Calculated properties

r²SCAN+rVV10 run on PSnY2 (R-3m, no. 166) finished: computed band gap Eg = 0.00 eV
HSE06 run on CrNbSe4 (P2/m) finished: computed band gap Eg = 0.00 eV
HSE06 run on Sr3CaNp2N6 (C2/m) finished: computed band gap Eg = 1.93 eV
HSE06 run on KSO3Cl (Pnma) finished: computed band gap Eg = 6.08 eV
r2SCAN run on CaPPt (I4_1md, no. 109) finished: computed band gap Eg = 0.00 eV
r²SCAN+rVV10 run on AsBa2Rh (P2_1/m, no. 11) finished: computed band gap Eg = 0.00 eV
r²SCAN+rVV10 run on BaBi2Cd (I4/mmm, no. 139) finished: computed band gap Eg = 0.00 eV
r2SCAN run on O8PuTlV2 (C2/m, no. 12) finished: computed band gap Eg = 1.23 eV
HSE06 run on Br6CrGd (C2, no. 5) finished: computed band gap Eg = 3.03 eV
HSE06 run on Ni5SiSn (P4/mmm, no. 123) finished: computed band gap Eg = 0.00 eV
HSE06 run on neptunyl fluoride (R-3m, no. 166) finished: computed band gap Eg = 3.60 eV
r²SCAN+U run on Ba2CoO6Ru (I4/mmm, no. 139) finished: computed band gap Eg = 0.00 eV
r²SCAN+U run on AlCr3O6 (P-3m1, no. 164) finished: computed band gap Eg = 1.32 eV
HSE06 run on CeFO4V (C2/m, no. 12) finished: computed band gap Eg = 2.98 eV
HSE06 run on O8SrTiV2 (C2/c, no. 15) finished: computed band gap Eg = 3.94 eV
r2SCAN run on Rb2Na3H5 (C2/m) finished: computed band gap Eg = 3.66 eV
HSE06 run on Na4NpS5 (I4/m, no. 87) finished: computed band gap Eg = 1.53 eV
HSE06 run on CaCoNa2O4 (I-4, no. 82) finished: computed band gap Eg = 2.87 eV
HSE06 run on Se3SrTe (Pnma, no. 62) finished: computed band gap Eg = 0.35 eV
HSE06 run on Eu2I6Sr (P-31m, no. 162) finished: computed band gap Eg = 3.35 eV
HSE06 run on Rb3Ca2CdF9 (P-3m1) finished: computed band gap Eg = 7.51 eV
HSE06 run on AsInLi (P-3m1, no. 164) finished: computed band gap Eg = 0.44 eV
r²SCAN+rVV10 run on AmAuCsSe3 (Cmcm, no. 63) finished: computed band gap Eg = 0.00 eV
HSE06 run on Ca2S6TaTl3 (C2/m, no. 12) finished: computed band gap Eg = 1.18 eV